First-principles data

Within HSE06 + spin-orbit coupling, holes in PbGe(PO4)2 (space group C2/c) is found to have a Seebeck coefficient at 900 K (doping 1e+18 per cm³) of 781 μV/K, a Seebeck coefficient at 900 K (doping 1e+19 per cm³) of 582 μV/K, a Seebeck coefficient at 900 K (doping 1e+20 per cm³) of 384 μV/K and a Seebeck coefficient at 900 K (doping 1e+21 per cm³) of 188 μV/K.
Within r2SCAN meta-GGA, hexagonal Cs₂TiGe₃O₉ (space group No. 176) is found to have a rms displacement at 298 K (Cs, c) of 0.111 Å, a rms displacement at 298 K (Cs, perpendicular to c) of 0.118 Å, a rms displacement at 298 K (Ti, c) of 0.065 Å, a rms displacement at 298 K (Ti, perpendicular to c) of 0.076 Å, a rms displacement at 298 K (Ge, c) of 0.074 Å and a rms displacement at 298 K (Ge, perpendicular to c) of 0.070 Å.
Within r2SCAN meta-GGA, monoclinic SrMg₃SnN₄ (space group No. 8) (remark: signs depend on the cell's orientation) is found to have an ions' part of the Pockels coefficient (r31) of 4.23 pm/V, an ions' part of the Pockels coefficient (r53) of 1.63 pm/V, an ions' part of the Pockels coefficient (r11) of 2.37 pm/V, an ions' part of the Pockels coefficient (r62) of -2.23 pm/V, an ions' part of the Pockels coefficient (r33) of -1.66 pm/V and an ions' part of the Pockels coefficient (r21) of 1.56 pm/V.
BaSr2CaSb2O (space group I4mm) was studied in r2SCAN+rVV10 and r2SCAN, where its elastic constant (C11) equals 86.8 GPa, its elastic constant (C12) equals 22.7 GPa, its elastic constant (C13) equals 23.3 GPa, its elastic constant (C33) equals 52.2 GPa, its elastic constant (C44) equals 21.3 GPa and its elastic constant (C66) equals 35.6 GPa.